Relaxed structures from a DFT study of an O vacancy near the interface of HfO2/SiO2 on Si(001)

They can include metastable forms and reference structures, such as a clean host or a free molecule. Learned potentials proposed many of the starting structures, and made any amorphous part.

A periodic cell (H8Hf66O259Si244), relaxed in HSE06:
577
Lattice="10.8885 10.8885 0 -10.8885 10.8885 0 1.0762 -0.3654 37.9438" pbc="T T T"
O -2.564 8.104 0.201
O -8.027 13.609 0.158
O 2.864 13.612 0.154
O -2.56 18.995 0.211
Si -1.422 9.258 0.258
Si -6.85 14.733 0.29
Si 4.04 14.735 0.288
Si -1.419 20.15 0.265
Si 1.604 1.722 0.423
Si 2.01 7.048 0.37
Si -6.778 9.387 0.427
Si 4.111 9.384 0.426
Si 1.605 12.614 0.419
Si 2.012 17.938 0.372
Si -3.685 6.966 0.481
Si -3.678 17.856 0.498
Si -1.705 3.566 0.618
Si -3.376 12.68 0.579
Si 7.511 12.678 0.579
Si -1.704 14.457 0.619
Si 0.248 8.143 1.541
Si 0.25 19.032 1.546
Si -8.053 10.938 1.624
Si 2.835 10.938 1.62
Si 3.03 5.456 1.714
Si -5.247 8.186 1.74
Si 5.64 8.188 1.745
Si -2.401 10.897 1.711
Si 8.487 10.898 1.715
Si -5.211 13.664 1.662
Si 5.677 13.664 1.661
Si 3.032 16.345 1.715
Si -2.578 5.381 1.791
Si -2.572 16.269 1.802
Si 0.107 2.757 1.855
Si 0.109 13.645 1.853
Si -1.1 6.789 2.987
Si -9.356 9.53 2.997
Si 1.531 9.529 2.993
Si -3.85 9.565 3.041
Si 7.038 9.566 3.044
Si -6.612 12.263 2.979
Si 4.275 12.262 2.977
Si -1.095 17.679 2.994
Si 1.564 4.155 3.064
Si -6.542 6.797 3.121
Si 4.345 6.796 3.121
Si 1.565 15.043 3.064
Si -1.101 1.288 3.189
Si -3.96 4.106 3.154
Si -1.1 12.175 3.186
Si -3.96 14.993 3.157
Si -2.536 2.705 4.43
Si 0.215 5.485 4.432
Si -7.972 8.186 4.38
Si -2.479 8.16 4.363
Si 2.914 8.187 4.378
Si -5.253 10.91 4.378
Si 5.634 10.911 4.379
Si -7.957 13.625 4.373
Si -2.535 13.591 4.43
Si 2.932 13.624 4.373
Si 0.218 16.373 4.435
Si -2.479 19.049 4.365
Si -5.242 5.464 4.53
Si -10.628 10.832 4.491
Si 0.261 10.831 4.489
Si -5.243 16.352 4.531
Si -1.153 4.088 5.764
Si 4.254 4.078 5.796
Si -3.828 6.832 5.795
Si 1.569 6.842 5.77
Si -6.6 9.54 5.753
Si -1.149 9.493 5.786
Si 4.288 9.54 5.752
Si -3.903 12.248 5.772
Si 6.985 12.249 5.772
Si -9.279 12.257 5.78
Si 1.609 12.256 5.779
Si -1.153 14.976 5.764
Si 4.255 14.967 5.795
Si -3.828 17.721 5.796
Si 1.572 17.73 5.773
Si -1.149 20.382 5.788
Si 0.215 2.725 7.122
Si 2.911 5.47 7.125
Si -5.224 8.188 7.128
Si 5.663 8.188 7.128
Si -2.522 10.882 7.104
Si 8.366 10.883 7.104
Si -5.248 13.614 7.13
Si 0.216 13.613 7.122
Si 5.64 13.615 7.131
Si 2.913 16.358 7.127
Si -2.493 5.445 7.155
Si 0.209 8.155 7.156
Si -7.934 10.903 7.151
Si 2.954 10.903 7.151
Si -2.493 16.333 7.154
Si 0.21 19.043 7.156
Si -1.171 1.36 8.464
Si -3.887 4.08 8.487
Si 1.562 4.113 8.479
Si -6.591 6.808 8.48
Si -1.143 6.804 8.526
Si 4.296 6.808 8.479
Si -9.315 9.527 8.488
Si -3.859 9.545 8.491
Si 1.573 9.527 8.487
Si 7.029 9.545 8.49
Si -1.17 12.247 8.463
Si -6.572 12.265 8.513
Si 4.316 12.265 8.513
Si -3.887 14.968 8.486
Si 1.562 15.001 8.479
Si -1.143 17.692 8.526
Si 2.954 2.783 9.825
Si 5.649 5.444 9.849
Si -7.934 8.179 9.847
Si 2.954 8.179 9.847
Si 0.17 10.866 9.816
Si 11.059 10.867 9.816
Si -2.539 13.593 9.842
Si 8.35 13.594 9.843
Si 2.955 13.671 9.825
Si -5.239 5.444 9.85
Si 0.212 5.44 9.874
Si -2.52 8.175 9.867
Si 8.368 8.175 9.866
Si -5.192 10.91 9.858
Si 5.696 10.91 9.858
Si 0.212 16.328 9.874
Si 1.563 1.377 11.059
Si 1.563 12.265 11.059
Si -1.202 4.083 11.183
Si -3.9 6.815 11.207
Si 1.587 6.819 11.205
Si 6.988 6.815 11.205
Si -6.531 9.532 11.186
Si 4.357 9.532 11.185
Si -1.202 14.971 11.182
Si 1.587 17.708 11.205
Si 4.316 4.104 11.258
Si -1.181 9.537 11.251
Si 9.707 9.537 11.251
Si -3.86 12.245 11.275
Si 7.028 12.245 11.275
Si 4.316 14.993 11.259
Si 0.175 2.652 12.418
Si -7.92 10.973 12.388
Si 2.969 10.972 12.387
Si 0.175 13.54 12.417
Si -2.55 5.463 12.559
Si 2.966 5.516 12.593
Si -5.205 8.179 12.621
Si 0.221 8.172 12.564
Si 5.683 8.179 12.62
Si -5.212 13.617 12.644
Si 5.677 13.617 12.645
Si -2.55 16.351 12.557
Si 2.966 16.405 12.594
Si 0.221 19.061 12.564
Si -2.557 10.848 12.684
Si 8.332 10.848 12.684
Si 1.53 4.043 13.691
Si -9.22 9.604 13.729
Si 1.669 9.604 13.728
Si 1.53 14.931 13.69
Si -1.158 6.816 13.915
Si -6.61 12.203 13.915
Si -1.101 12.21 13.91
Si 4.278 12.202 13.914
Si 9.787 12.21 13.911
Si -1.159 17.704 13.913
Si -6.636 6.923 14.037
Si 4.253 6.922 14.036
Si -3.876 15.012 14.007
Si 7.012 15.012 14.008
Si -3.883 9.478 14.138
Si 7.005 9.478 14.137
Si 0.044 5.179 15.049
Si 0.043 16.067 15.048
Si 0.562 0.185 15.147
Si 2.62 2.52 15.052
Si 0.562 11.073 15.145
Si 2.62 13.408 15.051
Si -2.165 2.968 15.168
Si -7.608 8.78 15.204
Si 3.279 8.778 15.203
Si -5.789 10.404 15.215
Si 5.098 10.402 15.215
Si -2.165 13.856 15.167
Si -5.034 5.768 15.301
Si 5.855 5.767 15.3
Si -2.646 7.844 15.454
Si 8.242 7.844 15.451
O 1.562 1.396 15.584
O -1.05 4.083 15.646
O 1.562 12.284 15.585
O -1.05 14.971 15.646
O -3.825 6.764 15.752
O 7.064 6.764 15.752
H 0.827 5.8 16.138
H 0.827 16.69 16.136
O 3.039 3.333 16.394
O 3.041 14.221 16.392
O 0.32 10.252 16.546
O -2.72 13.088 16.498
O 8.167 13.09 16.499
O 0.321 21.143 16.549
H -5.51 10.831 16.616
H 5.378 10.829 16.616
O 5.125 5.401 16.709
O 2.497 8.662 16.672
O 5.125 16.292 16.71
O 2.501 19.555 16.675
O -1.977 8.099 16.941
O -1.975 18.989 16.937
Si 1.291 9.371 17.52
Si 1.293 20.262 17.522
Si 2.58 3.394 17.942
Si 2.58 14.283 17.94
O -4.422 14.431 17.893
O 6.468 14.434 17.896
O -0.848 5.932 17.989
Si -3.03 13.612 17.995
Si 7.859 13.615 17.996
O -0.849 16.82 17.983
O 1.064 3.999 18.075
Si 5.311 4.647 18.114
O 1.063 14.888 18.069
Si 5.311 15.538 18.116
Si -1.096 7.52 18.186
O 0.34 8.261 18.207
Si -1.094 18.408 18.181
O 0.343 19.147 18.204
O -1.671 3.494 18.475
O -1.672 14.382 18.474
O 3.821 4.216 18.615
Si -0.393 4.51 18.639
O -8.229 12.801 18.557
O 2.656 12.803 18.556
O 3.821 15.105 18.614
Si -0.393 15.399 18.634
O -8.922 10.274 18.684
O 1.968 10.274 18.678
O -3.42 12.396 18.958
O 7.468 12.399 18.959
O -4.95 5.571 19.291
O 5.94 5.568 19.289
Si -8.829 11.663 19.514
Si 2.058 11.661 19.51
O -1.867 7.764 19.621
O -1.863 18.653 19.617
O 0.557 1.279 19.886
O 0.554 12.161 19.884
O -4.229 10.088 19.973
O 6.662 10.091 19.973
O -0.187 4.742 20.213
Si -3.361 11.446 20.249
Si 7.532 11.448 20.248
O -0.185 15.632 20.207
O 9.123 11.156 20.447
O -1.769 11.154 20.451
Si -4.516 5.197 20.807
Si -4.517 16.087 20.807
O -7.964 11.5 20.862
O 2.926 11.497 20.856
Si -0.503 1.044 21.055
O -3.077 4.542 21.092
Si -0.505 11.929 21.055
O -3.077 15.435 21.094
Si -1.698 7.997 21.22
Si -1.692 18.888 21.215
Hf -4.899 8.809 21.296
Hf 5.992 8.813 21.296
O -5.624 15.066 21.442
O 5.265 15.064 21.439
O -4.524 6.669 21.507
O 6.364 6.673 21.5
O -0.54 8.954 21.62
O -3.826 12.113 21.634
O 7.071 12.114 21.636
O -0.536 19.849 21.613
O 3.242 5.782 21.673
O 3.238 16.671 21.671
Hf -1.185 4.478 21.828
Hf -1.182 15.365 21.822
O -0.863 2.426 21.897
O -6.743 8.248 21.886
O 4.147 8.251 21.883
O -0.86 13.315 21.894
O -3.046 8.567 22.034
O 7.848 8.568 22.03
O -1.587 6.583 22.066
O -1.577 17.476 22.061
O 2.838 3.173 22.178
Si 3.875 4.392 22.201
O 1.553 7.726 22.152
O 2.84 14.059 22.173
Si 3.874 15.28 22.196
O 1.55 18.615 22.154
O 0.152 0.296 22.336
O 0.149 11.18 22.335
Si 3.012 7.212 22.374
Si 3.009 18.099 22.375
O -5.476 10.272 22.577
O 5.414 10.278 22.576
Hf -7.766 11.949 22.776
Hf 3.127 11.944 22.769
Hf 0.692 9.252 23.132
O 0.38 15.709 23.149
Hf 0.691 20.145 23.131
O 0.375 4.823 23.157
Hf -3.321 6.646 23.331
O -8.3 9.982 23.282
O 2.589 9.98 23.278
Hf -3.317 17.539 23.319
Hf -4.319 11.755 23.523
Hf 6.577 11.763 23.523
O -6.008 12.842 23.573
O 4.882 12.84 23.572
O 1.574 1.844 23.726
O 1.578 12.726 23.718
O -4.428 5.018 23.838
O 3.83 15.511 23.849
O -4.425 15.917 23.827
O 3.831 4.623 23.855
O -2.04 15.771 23.944
Hf -0.462 1.567 23.952
O -2.046 4.886 23.958
O 3.344 7.233 24.046
O -5.019 7.622 24.048
O 5.877 7.628 24.044
Hf -0.457 12.45 23.951
O -2.488 12.89 24.003
O 8.399 12.907 24.011
O 3.339 18.12 24.048
Hf -6.452 9.213 24.126
Hf 4.439 9.216 24.124
Hf 1.834 3.852 24.185
Hf 1.836 14.735 24.176
Hf -0.477 6.05 24.741
O 0.567 7.844 24.664
O -0.251 10.632 24.737
O 10.629 10.635 24.736
Hf -0.471 16.939 24.728
O 0.565 18.737 24.661
O -2.167 7.462 24.781
O -2.168 18.343 24.78
O -4.679 10.174 24.895
O 6.22 10.18 24.891
Hf 5.038 5.939 24.992
Hf -3.395 14.514 25.015
Hf 7.491 14.521 25.045
Hf 5.029 16.821 24.993
O -7.189 11.242 25.071
O 3.707 11.23 25.065
O 0.103 3.085 25.266
O 0.116 13.966 25.264
O 1.363 5.502 25.467
O -4.323 12.585 25.525
O 6.571 12.592 25.529
O 1.369 16.392 25.455
Hf -6.362 13.097 25.709
Hf 4.533 13.084 25.701
O 2.704 3.025 25.897
O 2.712 13.909 25.886
O -5.307 14.915 25.933
O 5.565 14.912 25.946
Hf 2.153 7.334 26.011
O -7.194 8.796 26.025
O 3.708 8.789 26.025
Hf 2.145 18.226 26.008
O -4.192 6.282 26.317
O 6.692 6.287 26.331
O 3.748 6.04 26.507
O -2.284 9.792 26.52
O 8.603 9.78 26.52
O 3.744 16.935 26.513
O -1.13 6.005 26.613
O -1.105 16.905 26.606
Hf -2.596 7.606 26.781
Hf 8.297 7.596 26.781
Hf -0.363 10.447 26.792
Hf 10.515 10.457 26.793
Hf -4.068 10.667 26.753
Hf 6.818 10.657 26.754
O 1.445 0.795 26.863
O 1.277 9.136 26.871
Hf -7.881 10.492 26.912
Hf 3.018 10.481 26.914
O 1.46 11.677 26.861
O -2.902 14.66 26.91
O 1.268 20.03 26.876
O -2.933 3.769 26.965
O -0.954 12.364 27.051
O 9.911 12.369 27.054
Hf 0.917 2.732 27.169
Hf 0.948 13.616 27.165
O -6.201 11.804 27.348
O 4.698 11.789 27.342
O -4.388 8.844 27.558
O 6.501 8.839 27.566
Hf -4.389 4.952 27.902
Hf -4.382 15.82 27.897
O -0.92 7.948 28.015
O -0.923 18.837 28.027
O 1.949 6.924 28.069
O 1.929 17.809 28.069
O -0.518 3.932 28.214
O -3.629 12.05 28.181
O 7.275 12.043 28.178
O -0.49 14.823 28.204
O 2.231 3.803 28.322
O 2.292 14.673 28.312
Hf -2.013 13.407 28.381
Hf 8.852 13.404 28.41
Hf 3.373 5.483 28.493
O -5.984 14.581 28.468
O 5.003 14.577 28.549
Hf 3.364 16.399 28.504
O -2.867 17.074 28.546
O -2.893 6.22 28.555
Hf -0.935 16.765 28.748
Hf -0.966 5.865 28.76
O 5.215 6.407 28.845
O -5.694 6.435 28.85
O -8.125 9.737 28.877
O 2.772 9.726 28.872
O -0.265 10.343 28.87
O 10.61 10.347 28.875
Hf 0.825 8.518 28.973
Hf 0.82 19.422 28.978
Hf 5.616 12.742 29.22
Hf -5.296 12.785 29.204
O 0.915 1.882 29.365
Hf 5.768 8.341 29.396
Hf -5.118 8.362 29.393
O 0.93 12.776 29.36
O -3.592 14.37 29.411
O -5.488 10.506 29.648
O 5.406 10.488 29.658
O -7.163 12.413 29.901
O 3.73 12.4 29.918
O 0.164 6.944 30.106
O 0.174 17.842 30.113
Hf 2.351 2.987 30.203
Hf 2.369 13.872 30.205
O -1.617 12.774 30.266
O 9.26 12.79 30.286
O 2.898 5.118 30.378
O 7.377 8.22 30.383
O -3.508 8.251 30.378
O 2.88 16.013 30.378
Hf -7.285 10.385 30.526
Hf 3.601 10.373 30.526
Hf 0.007 11.389 30.582
Hf 10.892 11.387 30.591
O -1.368 4.656 30.764
O -1.343 15.543 30.764
O -6.473 8.506 30.899
O 4.412 8.488 30.898
O 0.909 9.365 30.879
O 0.897 20.263 30.886
O -5.037 13.396 31.247
O 5.863 13.424 31.233
Hf -2.961 14.142 31.4
Hf 7.906 14.116 31.393
O 1.94 0.858 31.61
O 1.943 11.741 31.611
O 1.056 3.702 31.654
O 1.071 14.581 31.667
Si -3.174 8.425 31.945
Si 7.717 8.411 31.948
Si -0.317 4.5 31.972
O -3.836 4.939 32.035
Si -0.297 15.388 31.974
O 3.504 3.398 32.067
Hf 0.271 7.873 32.138
O 3.519 14.297 32.06
O -3.812 15.818 32.098
Hf 0.276 18.761 32.142
O -1.716 7.86 32.195
O -1.712 18.738 32.2
O 2.399 7.223 32.261
O -3.423 9.965 32.34
O 7.469 9.953 32.332
O -1.008 10.993 32.271
O 9.876 10.998 32.279
O 2.404 18.116 32.261
Hf 2.507 5.197 32.458
Si -6.064 13.496 32.514
Si 4.836 13.507 32.51
Hf 2.52 16.091 32.463
O 0.347 5.821 32.609
O -3.066 12.608 32.633
O 7.801 12.593 32.636
O 0.361 16.709 32.613
O -7.679 9.851 32.7
O 3.227 9.854 32.702
O -4.379 7.599 32.753
O 6.514 7.594 32.767
Si -2.471 11.15 32.931
Si 8.41 11.14 32.934
O -6.642 12.016 32.878
O 4.258 12.027 32.871
O 4.734 16.854 32.944
O 4.738 5.962 32.956
Hf -6.824 7.967 32.961
Hf 4.061 7.959 32.962
Si -8.149 11.371 32.997
Si 2.752 11.375 32.994
O -1.092 3.589 33.097
Si -4.504 5.945 33.073
Si 6.384 5.947 33.107
O -1.099 14.487 33.093
O 0.297 8.717 33.931
O -5.462 14.198 33.855
O 5.437 14.207 33.853
O 0.294 19.608 33.935
O 1.922 0.785 34.318
O 1.934 11.679 34.315
O 2.44 5.221 34.418
O 2.446 16.112 34.422
O -3.681 5.83 34.479
O -3.695 16.733 34.519
O -2.608 10.971 34.554
O 8.269 10.961 34.556
Si -0.89 14.331 34.75
Si -0.889 3.437 34.751
O 3.42 7.633 34.818
O 3.427 18.524 34.818
O 0.633 2.882 35.108
O 0.632 13.774 35.099
O -1.625 7.457 35.242
O 3.492 2.522 35.345
O -1.252 4.906 35.306
O -2.083 13.401 35.273
O 3.495 13.422 35.34
O 8.809 13.391 35.272
O -1.25 15.801 35.303
O -1.623 18.349 35.257
Si 2.448 6.47 35.439
Si -0.135 8.137 35.362
Si -5.774 13.676 35.383
Si 5.119 13.683 35.38
Si 2.454 17.362 35.441
Si -0.132 19.029 35.369
Si 1.962 1.945 35.46
Si -2.403 6.056 35.468
O -4.677 12.462 35.519
O 6.21 12.465 35.517
Si 1.966 12.841 35.454
Si -2.4 16.949 35.487
Si -3.065 12.139 35.568
Si 7.821 12.135 35.568
O 0.943 6.993 35.73
O 0.948 17.886 35.731
O -0.09 9.214 36.608
O -5.451 14.675 36.631
O 5.441 14.68 36.63
O -0.085 20.105 36.615
O 1.879 1.244 36.917
O 2.872 5.904 36.903
O 1.88 12.141 36.911
O 2.875 16.796 36.905
O -3.037 6.006 36.962
O -3.023 16.886 36.983
O -2.736 11.684 37.071
O 8.147 11.68 37.073
H -0.152 3.623 37.231
H -5.057 9.596 37.16
H 5.832 9.591 37.158
H -0.152 14.516 37.232
O -6.788 7.893 37.899
O 4.101 7.89 37.898
